DFT results

Formula  Space group  Case  Theory  Remark  Result
InLaTeO6  P-31c, No. 163  -  r2SCAN  -  dω_max/dP 5.4 cm-1/GPa; Grüneisen constant of the highest-frequency vibration 0.97; minimum mode Grüneisen parameter for frequencies at or above 50 cm-1 -3.6; incompressibility 127 GPa
Bi2AgK5  R-3m, No. 166  -  r2SCAN+rVV10  without LO-TO splitting  top zone-centre optical mode 169 cm^-1
double perovskite MnNiNd2O6  -  at a temperature of 600 K  r2SCAN+U  -  median mean free path of heat-carrying phonons 31 nm; median v_g of heat-carrying phonons 3.0 km/s; median phonon lifetime (heat-carrying modes) 7.6 ps
SmCsS2  R-3m, No. 166  holes in the valence band  r2SCAN with spin–orbit coupling  -  Seebeck coefficient α for a doping density of 1e+18/cm³ at 300 K 528 uV/K; Seebeck coefficient α for a doping density of 1e+19/cm³ at 300 K 334 uV/K; Seebeck coefficient α for a doping density of 1e+20/cm³ at 300 K 170 uV/K; Seebeck coefficient α for a doping density of 1e+21/cm³ at 300 K 82 uV/K